First-principles data

| Formula | Symmetry | System | Theory | Room-temperature resistivity [micro-ohm cm] |
|---|---|---|---|---|
| LaTaSi | P4/nmm | in the LaZrSi lattice | PBEsol | 68.9 |
| LaScIn$_4$ | P6/mmm | - | PBEsol | 54.6 |
| Mo$_3$Cu$_2$Al | P4/mmm | - | PBEsol | 18.8 |
| W$_4$V$_2$CN$_5$ | P3m1 | in the Nb$_4$V$_2$CN$_5$ lattice | r2SCAN | 36.2 |
| IrPtCuGa | F$\bar{4}$3m | - | r2SCAN | 5.0 |
| Ir$_2$RhCu | Pmm2 | in the Ir$_2$RhPt lattice | PBEsol | 16.3 |
| Co$_2$AlGe$_2$ | P$\bar{3}$m1 | - | PBEsol | 11.7 |
| CaCuSiGe2 | I4mm | - | r2SCAN | 18.0 |